Computed values

Task: estimate the PET-OMat, on slabs that it relaxed and DFT didn't result for ZrSiSe (space group P4/nmm).
Answer: mean surface energy of the equilibrium shape, from slabs that a learned potential alone relaxed 0.26 J/m², share of the equilibrium shape on its main form of face, from slabs that a learned potential alone relaxed 86 %, flatness of the equilibrium shape, from slabs that a learned potential alone relaxed 11.75, elongation of the equilibrium shape, from slabs that a learned potential alone relaxed 1 and sphericity of the equilibrium shape, from slabs that a learned potential alone relaxed 0.41

Task: estimate the PET-OMat, on slabs that it relaxed and DFT didn't result for B4CaTa (space group P6/mmm).
Answer: mean surface energy of the equilibrium shape, from slabs that a learned potential alone relaxed 1.68 J/m², share of the equilibrium shape on its main form of face, from slabs that a learned potential alone relaxed 47 %, flatness of the equilibrium shape, from slabs that a learned potential alone relaxed 1.94, elongation of the equilibrium shape, from slabs that a learned potential alone relaxed 1 and sphericity of the equilibrium shape, from slabs that a learned potential alone relaxed 0.88

Task: estimate the PET-OMat, on slabs that it relaxed and DFT didn't result for KLaS2 (space group R-3m).
Answer: mean surface energy of the equilibrium shape, from slabs that a learned potential alone relaxed 0.34 J/m², share of the equilibrium shape on its main form of face, from slabs that a learned potential alone relaxed 90 %, flatness of the equilibrium shape, from slabs that a learned potential alone relaxed 1.04, elongation of the equilibrium shape, from slabs that a learned potential alone relaxed 1 and sphericity of the equilibrium shape, from slabs that a learned potential alone relaxed 0.83

Task: estimate the PET-OMat, on slabs that it relaxed and DFT didn't result for SrCdOS (space group P63mc).
Answer: mean surface energy of the equilibrium shape, from slabs that a learned potential alone relaxed 0.57 J/m², share of the equilibrium shape on its main form of face, from slabs that a learned potential alone relaxed 62 %, flatness of the equilibrium shape, from slabs that a learned potential alone relaxed 1, elongation of the equilibrium shape, from slabs that a learned potential alone relaxed 2.25 and sphericity of the equilibrium shape, from slabs that a learned potential alone relaxed 0.87

Q: What does PET-OMat, on slabs that it relaxed and DFT didn't give for GaPb2Pt2 (space group P-3m1)?
A: The mean surface energy of the equilibrium shape, from slabs that a learned potential alone relaxed is 0.17 J/m², the share of the equilibrium shape on its main form of face, from slabs that a learned potential alone relaxed is 81 %, the flatness of the equilibrium shape, from slabs that a learned potential alone relaxed is 8.93, the elongation of the equilibrium shape, from slabs that a learned potential alone relaxed is 1 and the sphericity of the equilibrium shape, from slabs that a learned potential alone relaxed is 0.46.

Q: What does PET-OMat, on slabs that it relaxed and DFT didn't give for CaLi2Mo2N4 (space group R-3m)?
A: The mean surface energy of the equilibrium shape, from slabs that a learned potential alone relaxed is 0.12 J/m², the share of the equilibrium shape on its main form of face, from slabs that a learned potential alone relaxed is 95 %, the flatness of the equilibrium shape, from slabs that a learned potential alone relaxed is 35.46, the elongation of the equilibrium shape, from slabs that a learned potential alone relaxed is 1 and the sphericity of the equilibrium shape, from slabs that a learned potential alone relaxed is 0.21.

Q: What does PET-OMat, on slabs that it relaxed and DFT didn't give for dolomite-type B2BaO6Ti (space group R-3) (face: (0 0 1))?
A: The mean surface energy of the equilibrium shape, from slabs that a learned potential alone relaxed is 0.46 J/m², the share of the equilibrium shape on its main form of face, from slabs that a learned potential alone relaxed is 100 %, the flatness of the equilibrium shape, from slabs that a learned potential alone relaxed is 1.5, the elongation of the equilibrium shape, from slabs that a learned potential alone relaxed is 1, the sphericity of the equilibrium shape, from slabs that a learned potential alone relaxed is 0.78 and the share of the equilibrium shape on {001}, from slabs that a learned potential alone relaxed is 0.0 %.

Task: estimate the PET-OMat, on slabs that it relaxed and DFT didn't result for LaOSe (space group Cmce).
Answer: mean surface energy of the equilibrium shape, from slabs that a learned potential alone relaxed 0.47 J/m², share of the equilibrium shape on its main form of face, from slabs that a learned potential alone relaxed 79 %, flatness of the equilibrium shape, from slabs that a learned potential alone relaxed 1.44, elongation of the equilibrium shape, from slabs that a learned potential alone relaxed 1.01 and sphericity of the equilibrium shape, from slabs that a learned potential alone relaxed 0.88